Q: What does r2SCAN+rVV10 give for Co2(CO)8 adsorbed on bare Cu(111) (coverage 1.14 per nm², intact) (remark: at best metastable, as a reacted form is lower in r2SCAN+rVV10)?
A: The shortest adsorbate–surface Co–Cu distance is 2.65 Å, the shortest adsorbate–surface C–Cu distance is 1.98 Å, the largest change in Co–C bond distance upon adsorption is 0.167 Å, the largest adsorption-induced change in Co-Co bond length is 0.165 Å and the largest change in C–O bond distance upon adsorption is 0.027 Å.

Task: estimate the r2SCAN+rVV10 result for CoCp(CO)2 adsorbed on bare Cu2O(111) (not dissociated, surface concentration 0.81E14 cm-2) (remark: the surface is metastable, as it has a lower form; a bond of the surface opens).
Answer: shortest adsorbate–surface Co–Cu distance 2.55 Å, shortest adsorbate–surface C–Cu distance 2.21 Å, shortest adsorbate–surface O–Cu distance 1.84 Å, shortest adsorbate–surface C–O distance 1.31 Å, largest change in Co–C bond distance upon adsorption 0.177 Å and largest change in C–O bond distance upon adsorption 0.139 Å